| formula | symmetry | functional | result | observed |
|---|---|---|---|---|
| TmHg3 | P6_3/mmc, #194 | PBEsol, quasi-harmonic to first order | αL (directional mean, 300 K, PBEsol) 21.3 10⁻⁶/K; Grüneisen γ (PBEsol, 300 K) 2.60; (∂P/∂T)_V at 300 K from PBEsol 4.91 MPa/K | - |
| LaCu6P2 | P4/mmm | PBEsol, quasi-harmonic to first order | αL (directional mean, 300 K, PBEsol) 14.7 10⁻⁶/K; PBEsol mean coefficient of linear thermal expansion (CLTE) between 300 and 1000 K 15.5 10⁻⁶/K; Grüneisen γ (PBEsol, 300 K) 1.85; (∂P/∂T)_V at 300 K from PBEsol 5.09 MPa/K | - |
| NaSbTe2 | R-3m, #166 | PBEsol, quasi-harmonic to first order | αL (directional mean, 300 K, PBEsol) 22.6 10⁻⁶/K; Grüneisen γ (PBEsol, 300 K) 1.55 | - |
| ThAu2Al2 | I4/mmm, #139 | PBEsol, quasi-harmonic to first order | αL (directional mean, 300 K, PBEsol) 10.0 10⁻⁶/K; PBEsol mean coefficient of linear thermal expansion (CLTE) between 300 and 1000 K 10.4 10⁻⁶/K; Grüneisen γ (PBEsol, 300 K) 1.92; (∂P/∂T)_V at 300 K from PBEsol 3.77 MPa/K | - |
| rock-salt LaSe | Fm-3m | PBEsol, quasi-harmonic to first order | αL (directional mean, 300 K, PBEsol) 10.2 10⁻⁶/K; PBEsol mean coefficient of linear thermal expansion (CLTE) between 300 and 1000 K 10.6 10⁻⁶/K; Grüneisen γ (PBEsol, 300 K) 1.55; (∂P/∂T)_V at 300 K from PBEsol 2.31 MPa/K | - |
| omega-phase zirconium | - | PBEsol, quasi-harmonic to first order | αL (directional mean, 300 K, PBEsol) 7.2 10⁻⁶/K; PBEsol mean coefficient of linear thermal expansion (CLTE) between 300 and 1000 K 7.5 10⁻⁶/K; Grüneisen γ (PBEsol, 300 K) 1.18 | Zr (P63/mmc): Grüneisen parameter = 0.82 (298 K); Zr (α (hexagonal), P63/mmc): linear thermal expansion coefficient = 5.9 10⁻⁶/K |
| Rh2P | Fm-3m | PBEsol, quasi-harmonic to first order | αL (directional mean, 300 K, PBEsol) 7.2 10⁻⁶/K; PBEsol mean coefficient of linear thermal expansion (CLTE) between 300 and 1000 K 7.9 10⁻⁶/K; Grüneisen γ (PBEsol, 300 K) 2.00; (∂P/∂T)_V at 300 K from PBEsol 5.40 MPa/K | - |
| Th4Ge3 | I-43d | PBEsol, quasi-harmonic to first order | αL (directional mean, 300 K, PBEsol) 8.4 10⁻⁶/K; PBEsol mean coefficient of linear thermal expansion (CLTE) between 300 and 1000 K 8.8 10⁻⁶/K; Grüneisen γ (PBEsol, 300 K) 1.39; (∂P/∂T)_V at 300 K from PBEsol 2.20 MPa/K | - |
| Ga2Al4Si5P5 | R3m, #160 | PBEsol, quasi-harmonic to first order | αL (directional mean, 300 K, PBEsol) 2.2 10⁻⁶/K; PBEsol mean coefficient of linear thermal expansion (CLTE) between 300 and 1000 K 3.2 10⁻⁶/K; Grüneisen γ (PBEsol, 300 K) 0.32; (∂P/∂T)_V at 300 K from PBEsol 0.55 MPa/K | - |
| Ti2Sn | P63/mmc | PBEsol, quasi-harmonic to first order | αL (directional mean, 300 K, PBEsol) 10.9 10⁻⁶/K; PBEsol mean coefficient of linear thermal expansion (CLTE) between 300 and 1000 K 11.8 10⁻⁶/K; Grüneisen γ (PBEsol, 300 K) 1.81; (∂P/∂T)_V at 300 K from PBEsol 4.01 MPa/K | - |
| CaScReH6 | F-43m, #216 | PBEsol, quasi-harmonic to first order | αL (directional mean, 300 K, PBEsol) 22.5 10⁻⁶/K; Grüneisen γ (PBEsol, 300 K) 2.20 | - |
| Tl3BiTe3 | R3c, #161 | PBEsol, quasi-harmonic to first order | αL (directional mean, 300 K, PBEsol) 25.0 10⁻⁶/K; Grüneisen γ (PBEsol, 300 K) 1.77; (∂P/∂T)_V at 300 K from PBEsol 2.21 MPa/K | - |
| Sc2Os3Al | P6_3/mmc, #194 | PBEsol, quasi-harmonic to first order | αL (directional mean, 300 K, PBEsol) 8.1 10⁻⁶/K; PBEsol mean coefficient of linear thermal expansion (CLTE) between 300 and 1000 K 8.7 10⁻⁶/K; Grüneisen γ (PBEsol, 300 K) 2.01; (∂P/∂T)_V at 300 K from PBEsol 4.91 MPa/K | - |
| IrGe | Pnma | PBEsol, quasi-harmonic to first order | αL (directional mean, 300 K, PBEsol) 7.8 10⁻⁶/K; PBEsol mean coefficient of linear thermal expansion (CLTE) between 300 and 1000 K 8.2 10⁻⁶/K; Grüneisen γ (PBEsol, 300 K) 1.67; (∂P/∂T)_V at 300 K from PBEsol 4.30 MPa/K | - |
| PbNbS2 | P6_3/mmc, #194 | PBEsol, quasi-harmonic to first order | αL (directional mean, 300 K, PBEsol) 9.1 10⁻⁶/K; PBEsol mean coefficient of linear thermal expansion (CLTE) between 300 and 1000 K 9.8 10⁻⁶/K; Grüneisen γ (PBEsol, 300 K) 1.21; (∂P/∂T)_V at 300 K from PBEsol 2.11 MPa/K; a-axis thermal expansion coefficient at 300 K (PBEsol) 8.5 10⁻⁶/K; axial thermal expansivity in the b direction at 300 K from DFT-PBEsol 8.5 10⁻⁶/K | - |
| Sc3B2N3 | Cmmm, #65 | PBEsol, quasi-harmonic to first order | αL (directional mean, 300 K, PBEsol) 7.4 10⁻⁶/K; PBEsol mean coefficient of linear thermal expansion (CLTE) between 300 and 1000 K 9.2 10⁻⁶/K; Grüneisen γ (PBEsol, 300 K) 1.59; (∂P/∂T)_V at 300 K from PBEsol 4.51 MPa/K | - |
| Zr2B2C | R-3m, #166 | PBEsol, quasi-harmonic to first order | αL (directional mean, 300 K, PBEsol) 5.1 10⁻⁶/K; PBEsol mean coefficient of linear thermal expansion (CLTE) between 300 and 1000 K 6.5 10⁻⁶/K; Grüneisen γ (PBEsol, 300 K) 1.39; (∂P/∂T)_V at 300 K from PBEsol 3.57 MPa/K | - |
| NaDyPb2 | P4/mmm | PBEsol, quasi-harmonic to first order | αL (directional mean, 300 K, PBEsol) 24.9 10⁻⁶/K; Grüneisen γ (PBEsol, 300 K) 1.70; (∂P/∂T)_V at 300 K from PBEsol 2.55 MPa/K | - |
| MoNiP2 | P63/mmc | PBEsol, quasi-harmonic to first order | αL (directional mean, 300 K, PBEsol) 7.3 10⁻⁶/K; PBEsol mean coefficient of linear thermal expansion (CLTE) between 300 and 1000 K 8.2 10⁻⁶/K; Grüneisen γ (PBEsol, 300 K) 1.64; (∂P/∂T)_V at 300 K from PBEsol 4.48 MPa/K | - |
| AgZnIn4 | I422 | PBEsol, quasi-harmonic to first order | αL (directional mean, 300 K, PBEsol) 26.4 10⁻⁶/K; Grüneisen γ (PBEsol, 300 K) 2.33; (∂P/∂T)_V at 300 K from PBEsol 4.43 MPa/K | - |
| MoAlSi | P3_212, #153 | PBEsol, quasi-harmonic to first order | αL (directional mean, 300 K, PBEsol) 7.3 10⁻⁶/K; PBEsol mean coefficient of linear thermal expansion (CLTE) between 300 and 1000 K 8.2 10⁻⁶/K; Grüneisen γ (PBEsol, 300 K) 1.57; (∂P/∂T)_V at 300 K from PBEsol 4.03 MPa/K | MoAlSi (TaSi2 type, P6222): linear thermal expansion coefficient = 10.8 10⁻⁶/K (along c, mean up to 800 C, X-ray lattice parameters) |
| NaLaS2 (sodium lanthanum sulfide) | Fd-3m, #227 | PBEsol, quasi-harmonic to first order | αL (directional mean, 300 K, PBEsol) 18.4 10⁻⁶/K; Grüneisen γ (PBEsol, 300 K) 1.45; (∂P/∂T)_V at 300 K from PBEsol 2.25 MPa/K | - |
| DyPaN2 | R-3m, #166 | PBEsol, quasi-harmonic to first order | αL (directional mean, 300 K, PBEsol) 6.3 10⁻⁶/K; PBEsol mean coefficient of linear thermal expansion (CLTE) between 300 and 1000 K 7.3 10⁻⁶/K; Grüneisen γ (PBEsol, 300 K) 1.50 | - |
| Tl3PbBi | I4mm, #107 | PBEsol, quasi-harmonic to first order | αL (directional mean, 300 K, PBEsol) 26.6 10⁻⁶/K; Grüneisen γ (PBEsol, 300 K) 2.16; (∂P/∂T)_V at 300 K from PBEsol 3.04 MPa/K | - |